First-principles data

InAlSb$_{2}$ in P3m1, #156, (11$\bar{2}$0) surface plane, 4.5 Å slab by SCAN (remark: doubtful: it includes the strain energy of another functional's geometry) => surface energy γ 0.43 J/m2
YGaAlN3 in Cm by r²SCAN => calculated band gap 2.69 eV
Al$_{2}$PSb in Pmn2$_{1}$, #31 by PW91 => cell volume per atom 25.0 Å^3/atom
TiPtS$_{2}$Se$_{2}$ in P$\bar{3}$m1, #164, point defect Ga$_{Pt}$, substitution level 1/4 by rev-vdW-DF2 => electronic density of states near the Fermi level (within about 0.4 eV) 0.298 states/eV per atom
SrPd$_{2}$As$_{2}$ in I4/mmm, #139, point defect Ba$_{Sr}$, substitution level 1/5 by PET-OMAD-S (machine-learned potential) => energy of substitution 0.17 eV
GeSi$_{3}$ in P3m1, #156, point defect P$_{Si}$ (next to 1 Ge and 3 Si), substitution level 1/27 by r²SCAN (remark: doubtful) => energy of substitution 0.36 eV
Li$_{3}$Au in Fm$\bar{3}$m, #225, (110) surface plane, 13.2 Å slab by PBE => electronic density of states near the Fermi level (within about 0.2 eV) 0.350 states/eV per atom
MnCoPtNi, film with its surfaces parallel to the (110) planes, about 8 Å thick, orientation given in the ordered crystal's axes, with iron in place of the outermost manganese by AM05 => calculated band gap 0.00 eV
HfTi2N3 in Immm by RPBE (remark: doubtful: it includes the strain energy of another functional's geometry) => formation energy from the elements -1.72 eV atom⁻¹
aluminum (Al) in I4/mmm, #139, point defect Fe$_{Al}$, substitution level 1/36 by r²SCAN => energy of substitution -0.14 eV
AlB2-type HfB2 in P6/mmm, (11-20) surface, 10.9 Å film by optB88-vdW (remark: doubtful: it includes the strain energy of another functional's geometry) => surface energy γ 3.80 J/m2
zinc-blende GaBi in F-43m, (110) surface, 9.0 Å film by PBEsol => E$_{vac}$ − E$_{CBM}$ 3.99 eV
copper diselenide (CuSe$_{2}$) in Pnnm, #58, (100) surface plane, 15.0 Å slab by rVV10 => E$_{vac}$ − E$_{F}$ 5.11 eV
ZnCdV$_{2}$O$_{7}$ in C2, #5 by SevenNet-0 (machine-learned potential) (remark: doubtful: the cell and its end members may not have kept one structure) => mixing enthalpy with respect to C2/m Cd$_{2}$V$_{2}$O$_{7}$ and C2/m Zn$_{2}$V$_{2}$O$_{7}$ 5.347 meV per atom
Sr$_{4}$Bi$_{2}$O in I4/mmm, #139, (100) surface plane, 5.1 Å slab by PBEsol => E$_{vac}$ − E$_{CBM}$ 1.53 eV
rutile germanium dioxide by SevenNet-l3i5+D3(BJ) (machine-learned potential) => formation energy from the elements -1.71 eV atom⁻¹ [lab value: formation enthalpy -580 kJ/mol, or -2 eV/atom (α, tetragonal)]
lead telluride (PbTe) in I4/mmm, #139, neutral point defect Vac$_{Te}$, biaxially strained by +1% in the (001) plane, supercell of 32 atoms, lead-rich by MACE-MPA-0 (machine-learned potential) (remark: doubtful) => defect formation enthalpy ΔH$_{f}$ 0.82 eV
SrSnO$_{2}$ in P2$_{1}$/m, #11, (010) surface plane, 6.6 Å slab by PBEsol => average nearest-neighbour interatomic distance 2.134 Å, geometric slab thickness excluding atomic radii 4.343 Å, min. internuclear distance 2.014 Å
Mn$_{2}$GaAl in Pmmm, #47, (110) surface plane, 10.9 Å slab by PW91 (remark: doubtful) => electronic density of states at the Fermi level N(E$_{F}$) 0.641 states/eV per atom, spin polarization P close to the Fermi level -38.49 %
Fe$_{2}$CoPd in P4/mmm, #123, (110) surface plane, 7.6 Å slab by PBEsol => magnetization M 1.98 Bohr magnetons per atom
HfTi$_{2}$ in C2/m, #12, (100) surface plane, 4.8 Å slab by PBEsol => average nearest-neighbour interatomic distance 2.659 Å, geometric slab thickness excluding atomic radii 2.583 Å, min. internuclear distance 2.593 Å
Cu2Bi2Al2S3Cl8 in P63/m by PET-OMat-S (machine-learned potential) (remark: doubtful: it includes the strain energy of another functional's geometry) => formation energy from the elements -1.11 eV atom⁻¹
GaAlN$_{2}$ in P3m1, #156, (11$\bar{2}$0) surface plane, 7.9 Å slab by PBEsol => E$_{vac}$ − E$_{CBM}$ 3.60 eV
indium nitride (InN), film with its surfaces parallel to the (110) planes, thickness ~8 Å, Sc replacing the outermost In atoms by PBEsol => E$_{vac}$ − E$_{CBM}$ 3.60 eV